Simulation summary

We ran SOGGA on a neutral Al-on-Mo antisite in Ti4MoAl3 in P4/mmm (32-atom cell) and found that its electronic density of states near the Fermi level (within about 0.4 eV) is 0.869 states/eV per atom.

We ran GGA-PBEsol on a substitutional Cu impurity at the Mn site (next to 8 Mn) in Heusler-type trimanganese silicide (1/24 substitution) and found that its electronic density of states near the Fermi level (within about 0.4 eV) is 1.098 states/eV per atom, its spin polarisation near the Fermi level is 28.63 %, its net spin magnetisation per cell is 17.82 μB and its maximum local spin moment is 1.985 μB.

We ran r²SCAN+rVV10 on a neutral Rh-on-Zn antisite in RhZn2Ga in P4/mmm (32-atom cell) and found that its electronic density of states near the Fermi level (within about 0.4 eV) is 0.345 states/eV per atom.

We ran r²SCAN-L on a substitutional Nb impurity at the Zr site in Zr<sub>3</sub>O in P6<sub>3</sub>22 (1/18 substitution) and found that its electronic density of states near the Fermi level (within about 0.4 eV) is 0.676 states/eV per atom.